Simulation summary

| Compound | Functional | Average volume per atom [Å³/atom] |
|---|---|---|
| filled skutterudite CeOs4Sb12 | r²SCAN | 24.1 |